Compound; Symmetry; Case; Method; Remark; Result; experiment
elemental rubidium (Rb); Im3̄m; (001)-plane biaxial strain: -0.8%; r2SCAN; -; "density of states within about 0.2 eV of the Fermi level 0.827 states/eV per atom; mean Fermi velocity 8.180 10⁵ m/s; Drude plasma energy (mean over directions) 3.814 eV; Drude plasma energy (in the basal plane) 3.814 eV; Drude plasma energy (along c) 3.813 eV; resistivity times mean free path, ρλ (mean over directions) 26.55 10⁻¹⁶ Ω m²"; unstrained Rb (Im-3m): plasma energy = 3.65 eV (from optical plasma edge, core polarisation neglected)
ruthenium diboride (RuB₂); Fddd; -; PBEsol; doubtful; density of states within about 0.2 eV of the Fermi level 0.060 states/eV per atom; -
TaWSi₄; P4/mmm; -; PET-OMAD-S (machine-learned potential); -; energy of formation -0.47 eV per atom; -
ScInN₂; R3̄m; -; PET-OMat-S (machine-learned potential); -; volume 12.3 Å³ per atom; -
NiRu; P4/mmm; -; PET-OMAD-S (machine-learned potential); -; "elastic constant C44 176.9 GPa; Poisson's ratio (Hill average) 0.299; longitudinal speed of sound in a polycrystal 6.301 km/s; transverse speed of sound in a polycrystal 3.376 km/s; elastic Debye temperature 491.1 K"; -
AlBN₂; R3m; uniaxial strain ∥ [0001]: -1%; PBEsol; -; "lowest optical phonon at the zone centre (negative if imaginary) 300.2 cm⁻¹; mean lattice thermal conductivity at 300 K 30.69 W/(m K); lattice thermal conductivity across the c axis at 300 K 26.32 W/(m K); mean lattice thermal conductivity at 300 K with a single isotope of each element 31.04 W/(m K)"; -
antifluorite disodium selenide; -; under 3 GPa pressure; TASK; -; mean electron mass 0.33 electron masses; -
MgCdS2; P-4m2; -; PET-MAD-S 1.6 (machine-learned potential); -; volume 24.0 Å³ per atom; -
LiGa2Ge; Fm-3m; -; r2SCAN; -; theoretical band gap 0.00 eV; -
MgZnO₂; P3m1; uniaxial strain ∥ [0001]: +4.5%; LDA; -; mean electron mass 0.25 electron masses; -
c-boron nitride; -; uniaxial ε_[110] = -3%, ε⊥ = 0; non-SCC DFTB (tight binding); -; "energy relative to the unstrained cell 13.32 meV/atom; uniaxial stress, positive in tension -23.60 GPa"; -
TaW₃; Pm3̄m; -; MACE-MPA-0 (machine-learned potential); -; lowest optical phonon at the zone centre (negative if imaginary) 35.10 cm⁻¹; -
wurtzite aluminium nitride; -; -; GLLB-SC; -; mean electron mass 0.32 electron masses; -
L12 ScPt₃; Pm3̄m; uniaxial strain ∥ [001]: +3%; PET-MAD-S 1.6 (machine-learned potential); -; lowest optical phonon at the zone centre (negative if imaginary) 109.8 cm⁻¹; -
silver bismuth disulfide (AgBiS₂); R3̄m; -; PBE; -; mean electron mass 0.27 electron masses; -
B₂NAs; P4̄m2; (001)-plane biaxial strain: +1%; optB86b-vdW; -; "energy relative to the unstrained cell 2.424 meV/atom; mean in-plane stress, positive in tension 4.098 GPa"; -